{"formula": "BiPb₂SbSe₅", "sg": "Cm", "xc": "MS-B86bl", "formation enthalpy [eV per atom]": -0.31}
{"formula": "AlCo₂Ta", "sg": "P4/mmm", "xc": "r2SCAN", "V/N [Å3/atom]": 12.6}
{"formula": "C11b Cr2Al", "sg": "I4/mmm", "xc": "PBEsol+DMFT", "largest long-lived d-shell local moment in the paramagnetic state [μB]": 0.267, "max. d-shell μ_inst [μB]": 1.949, "quasiparticle mass enhancement factor m*/mb": 1.328}
{"formula": "Mg2Cd3S5", "sg": "R-3m", "case": "+2% biaxial strain in the (10-10) plane, other dimensions held", "xc": "r2SCAN", "avg. NN distance rNN [angstrom]": 2.681, "minimum first-shell coordination distance d_min of Mg [angstrom]": 2.647, "longest Mg bond length in the first coordination shell [angstrom]": 2.680}
{"formula": "Ba2CdB2O6", "sg": "C2/m", "xc": "LDA", "V/N [Å3/atom]": 12.9}
{"formula": "Pd₂Ca₃", "sg": "Immm", "case": "keeping the Ca₃Ag₂ lattice", "xc": "PBEsol", "dimensionless electron–phonon coupling λel-ph": 0.356, "mean free path le of conduction electrons at 300 K [nm]": 8.481}
{"formula": "PtRu", "sg": "P4/mmm", "xc": "r2SCAN", "electronic DOS in a window of about ±0.2 eV centered on the Fermi energy [states/eV per atom]": 1.351, "average Fermi velocity [10⁵ m/s]": 5.039}
{"formula": "Sc₂YLa₅O₁₂", "sg": "P1", "xc": "PBEsol", "isotropic shear modulus μ (Hill approximation) [GPa]": 47.13, "isotropic Young's modulus in the Voigt–Reuss–Hill (VRH) scheme [GPa]": 126.5, "maximum zone-centre vibrational frequency of the computational cell [1/cm]": 570.9, "E_mix (ref. Y₃ScO₆ and La₃ScO₆, both R3̄) [meV/atom]": 6.714, "Voigt-Reuss-Hill Poisson ratio ν_VRH": 0.342, "polycrystalline longitudinal sound velocity [km s⁻¹]": 5.917}